| Formula | Space group | Method | Result |
|---|---|---|---|
| ZrTaTe$_4$ | C2/m, No. 12 | r2SCAN+rVV10 | E$_{exf}$ per unit area 22.7 meV/Å^2; E$_{exf}$ per atom 96 meV/atom; exfoliation energy E$_{exf}$ referenced to a more stable stacking sequence 23.1 meV/Å^2; monolayer density of states at the Fermi level 0.46 per eV per atom; monolayer work function 4.65 eV |
| SnS | Cmcm | r2SCAN+rVV10 | E$_{exf}$ per unit area 12.7 meV/Å^2; E$_{exf}$ per atom 67 meV/atom; exfoliation energy E$_{exf}$ referenced to a more stable stacking sequence 24.0 meV/Å^2 |